Computed values

DFT (r2SCAN) gives an O atom (bonded to 3 In and 1 Ga; 2.66 Å from the defect) at an O vacancy with one H 4.2 Å away (charge -1; as H on metal; the missing O was bonded to 2 In and 2 Ga; the metals nearest to the vacant site are In at 1.6 Å, Zn at 1.8 Å, Ga at 1.9 Å, Ga at 3.1 Å and Ga at 3.6 Å) in amorphous In-Ga-Zn oxide (In:Ga:Zn = 2:3:1) (remark: such values missed their lab check; a learned potential made the glass; it may ionize in a larger cell; metals trap two of the electrons, and in HSE06 such forms are almost never as stable as charge +1) a nuclear quadrupole coupling constant C_Q of ¹⁷O of -1.40 MHz and an asymmetry parameter of the nuclear quadrupole interaction of 0.39.
DFT (r2SCAN) predicts that titanium disilicide (P6₂22) (C40 structure, uniaxial tension along [21̄1̄0], all other stress components relaxed) has a transverse strain ε_[0001] under an applied tensile strain of 15% of -1.8 % and a transverse strain ε_[0001] under an applied tensile strain of 17.5% of -2.3 %.
RPBE on r2SCAN geometries predicts that Ga_Al in aluminum (Fm3̄m) (remark: not checked against measurements) has an E_sol(Ga) vs. bulk Ga of 0.15 eV.
DFT (r2SCAN) predicts that a regular Ge–O bond in the interfacial region of GeO₂ on Ge(001) (1.4 Å into the amorphous GeO2 from interface 1, total charge 0, reaction: among the atoms of Ge-O + H2O, a step that breaks Ge-O and O-H and forms Ge-O and O-H) (remark: one path at one site in one model; not checked against measurements) has a reaction energy (negative = exothermic) of 0.26 eV.
DFT (r2SCAN) predicts that As_Ga at the Ga core of the 30° Shockley partial dislocation in gallium(III) phosphide (F4̄3m) (Burgers vector 1/6⟨112⟩, line along ⟨110⟩, glide plane (111), core structure: glide set, with its core atoms paired along the line, one defect per 15.4 Å of line) (remark: this method missed its lab check in Si; includes the potential of a charged line, which depends on the cell) has a defect–dislocation interaction energy, attraction counted as positive, Fermi energy 0.42 eV above the valence band edge of 1.92 eV and a defect–dislocation interaction energy, attraction counted as positive, Fermi energy 1.47 eV above the valence band edge of 1.14 eV.
LAK on r2SCAN geometries gives an In atom (bonded to 6 O; 3.16 Å from the defect) at interstitial H (charge -1; as H on metal; nearest metals In at 1.8 Å, In at 1.9 Å, Zn at 2.6 Å, In at 3.2 Å and Zn at 3.5 Å) in amorphous In-Zn mixed oxide with a molar In-to-Zn ratio of 2:1 (remark: such values missed their lab check, which had only other elements; a learned potential made the glass; usually not the lowest form at this charge) a ¹¹⁵In quadrupole coupling C_Q (eQV_zz/h) of 208 MHz.
DFT-LDA gives wurtzite Zn₀.₆₇Mg₀.₃₃O in which Li replaces 8.33% of the cations and 4.17% of the O sites are left vacant for charge compensation (zero pressure, single Zn₂₈Mg₁₆Li₄O₄₆ SQS realization, uniform (no nucleation or domain walls) switching through the layered hexagonal structure) (remark: not checked against measurements) a polarization reversal barrier of 40.5 meV per formula unit, a ΔE between final and initial polarization states, E_final − E_initial, with dopants kept on their original sites of 11.3 meV per formula unit and a ½ΔP on switching, c-axis component of 76.0 μC cm⁻².
DFT (PBEsol) predicts that Mo at the Ir(111)/β-Si₃N₄(0001) coincidence interface (1 solute per 1.60 nm², 25:3 surface unit cell match, twist angle 30°, Si₃N₄ strain 3.2% and 3.2%) (remark: not checked against measurements; an idealized interface, with no sites tried inside the Si3N4) has a ΔE_seg for the most stable segregation site, bulk Ir substitutional reference (negative = attractive) of -0.29 eV.
r2SCAN on r2SCAN+rVV10 geometries predicts that one Ne atom in Ta₂O₅ in the amorphous state (most stable location in one simulation box, center-to-nearest-atom distance in undisturbed glass: 3.07 Å, shortest contact: Ne···O 3.07 Å) (remark: not checked against measurements; a learned potential made the glass) has a solution energy (relative to the free gas, negative if bound) of -0.08 eV.
r2SCAN+rVV10 gives the band of the O-H stretch of OH bonded to two Zn (one mode per cell) at the reacting site before the step O-H* + O-ZnEt* → (O)2Zn* + C2H6 (earlier: ZnEt2 binds at O-H and loses Et as C2H6) on amorphous InGaZnO₄ with a surface OH density of 6.9 nm⁻² (cell area 1.2 nm²) (remark: such values missed their lab check in r2SCAN+rVV10; one small patch, and a learned potential made the glass) a harmonic frequency of 3759 cm^-1, a 0→1 transition wavenumber (Morse oscillator estimate) of 3569 cm^-1 and a harmonic wavenumber after deuteration (H → D) of 2736 cm^-1.
HSE06 at r2SCAN's lattice gives Mg on In's site in bixbyite In2O3 (Ia-3) (charge -1, S6 symmetry) a mean Mg–O distance (defect Mg to 6 O neighbours) of 2.156 Å.
DFT (r2SCAN) predicts that a nearest-neighbor O_As–O_As pair in aluminum arsenide (charge +2, C2v symmetry, local vibrational mode: the 10th highest of 10 found about its light atoms, in a phonon gap) (remark: further local modes may be missing) has a fraction of the mode's kinetic energy on one Al atom 1.90 Å from the defect O atom of 0.19, a fraction of the mode's kinetic energy on an Al atom 1.94 Å from the defect's O (largest fraction among 4 such atoms) of 0.06, a mode kinetic energy fraction on Al at 1.94 Å from the defect O atom (2nd highest value among 4 such neighbors) of 0.06, a fractional contribution to the mode's kinetic energy from the defect's other oxygen atom of 0.06, a proportion of the vibrational mode's kinetic energy carried by one atom of the defect's oxygen pair of 0.05 and a proportion of the vibrational mode's kinetic energy carried by an Al neighbour 1.94 Å away from the O of the defect (3rd greatest share of 4 such neighbours) of 0.05.